- amorphous InGaZnO4 of low density (5.24 g/cm³), O atom (neighbours Zn at 1.99 Å (which has 4 O), Zn at 2.09 Å (4 O), In at 2.16 Å (5 O), In at 2.26 Å (5 O)), defect-free, quenched sample 1, 1 eV broadening, energy scale calibrated to ZnO's measured peak: r2SCAN with half a core hole (remark: such values missed their lab check; a learned potential made the glass) leading-edge position of the O K-edge XAS at σ_abs = 0.25 Mb 531.61 eV, O K-edge absorption centroid position in the 528–548 eV window 538.63 eV, position of the 1st of 3 absorption peaks at the O K edge 534.8 eV, O K-edge photoabsorption peak location (no. 2 of 3) 543.4 eV, O K-edge XANES peak position (peak 3 of 3) 546.4 eV
- amorphous In-Ga-Zn-O (In:Ga:Zn = 2:1:3), O atom (neighbours Zn at 2.06 Å (which has 4 O), Zn at 2.13 Å (5 O), In at 2.14 Å (5 O), In at 2.16 Å (6 O)), sample 4, generated by quenching, no defect introduced, smeared by 1 eV, energy axis anchored to the peak position measured for ZnO: r2SCAN with half a core hole (remark: such values missed their lab check; a learned potential made the glass) leading-edge position of the O K-edge XAS at σ_abs = 0.25 Mb 530.96 eV, O K-edge absorption centroid position in the 528–548 eV window 538.46 eV, position of the 1st of 4 absorption peaks at the O K edge 533.1 eV, O K-edge photoabsorption peak location (no. 2 of 4) 537.9 eV, O K-edge XANES peak position (peak 3 of 4) 540.0 eV, energy of the 4th of 4 peaks in the oxygen K-edge X-ray absorption spectrum 543.2 eV